Computed values

| Compound | Symmetry | System | Functional | Remark | Result |
|---|---|---|---|---|---|
| amorphous SiO2 with 4.1 OH per nm² | - | etch step (*O)3SiF + PF5(g) → (*O)2SiF2 + *OPF4 (PF5 breaking the Si-O back bond), at the Si that starts bonded to F at 1.58, O at 1.60, O at 1.61 and O at 1.63 Å, whose 1.60 Å bond breaks, 1.45 nm² cell | RPBE//r2SCAN+rVV10 | r2SCAN+rVV10 missed its lab check on barriers; one patch of a glass that a learned potential made; one site of one small amorphous model; the reference surface relaxed to a lower form; the surface is metastable, as it has a lower form | activation barrier (from the adsorbed state) 1.60 eV; transition-state energy (relative to the separated reactants) 1.84 eV; reverse barrier 0.74 eV; overall barrier (largest rise from any state to a later one) 1.84 eV |
| an extra Co atom in amorphous Na2Si2O5 | - | charge +1, Fermi level at mid-gap, mean over cells' lowest sites | HSE06 on r2SCAN geometries | not checked against measurements; a learned potential made the glass | solution energy (against a free Co atom) -2.79 eV |
| cleavage of hydrogen from surface-bound AlH2F, with AlHF and H both staying adsorbed, on Ni2Al3(10-11) terminated by aluminum | - | - | RPBE//rev-vdW-DF2 | - | activation barrier from the adsorbed reactant 0.41 eV; energy of the transition state relative to the gas-phase reactant -1.46 eV |
| Sn-doped GaP (F-43m, 6.25% of Ga sites substituted, 1.5×10²¹ cm⁻³) | - | without spin-orbit coupling, periodic arrangement of neutral dopant atoms, undoped bulk r2SCAN cell dimensions | TASK on r2SCAN geometries | the same calculation in HSE06 missed its lab check; the sampled k-points may miss some valleys | optical effective mass (undoped host with as many electrons in jellium) 0.395 m_e; unscreened plasma energy (undoped host with as many electrons in jellium) 2.32 eV |
| amorphous InGaZnO4 (a-InGaZnO4) | - | O atom (neighbours Ga at 1.85 Å (which has 4 O), Zn at 1.91 Å (4 O), In at 2.16 Å (5 O); 1.68 Å from the defect) at an O vacancy (charge +2; the missing O was bonded to 1 In, 1 Ga and 2 Zn; nearest metals Zn at 1.9 Å, Ga at 2.0 Å, Zn at 2.4 Å, In at 2.5 Å and Ga at 3.2 Å) | LAK with a full core hole on r2SCAN geometries | such values missed their lab check; a learned potential made the glass | shift of the onset of the O K-edge absorption (relative to the same atom without the defect) 0.89 eV; shift of the centroid of the O K-edge absorption (relative to the same atom without the defect) 0.39 eV |
| tetragonal (P42/nmc) phase of Hf0.5Zr0.5O2 doped with Er on 6.25% of cation sites, with 1.56% of the O sites vacant for charge compensation | - | film constrained in plane to the (111) net of the polar phase, biaxially strained by +2%, own lowest-energy orientation, alloy modeled by one Hf15Zr15Er2O63 SQS | r²SCAN | the same calculation in r2SCAN+rVV10 missed its lab check; the tetragonal cell is distorted, and is tetragonal only on average | energy relative to the polar Pca21 film 8.4 meV per formula unit |
| zinc blende indium arsenide | F-43m | substitutional Gd on the In site (Gd_In), charge-neutral | r²SCAN | the host's gap nearly or wholly closes in this functional | stretching force constant between Gd and As (the 4 nearest As) 5.9 eV/Å² |
| reaction Co(acac)2* → Co(CH3C(O)CHC(CH2)O)(acac)* + H* on Si-terminated CoSi2(111) precovered with 6.1 Co per nm² | - | 1.49 nm² cell, acac: acetylacetonate | optB88-vdW//rev-vdW-DF2 | the same calculation in rev-vdW-DF2 missed its lab check on clean surfaces' barriers | activation barrier from the adsorbed reactant 0.69 eV; energy of the transition state relative to the gas-phase reactant -2.62 eV; energy of the transition state less that on the clean surface, both relative to the gas -1.04 eV |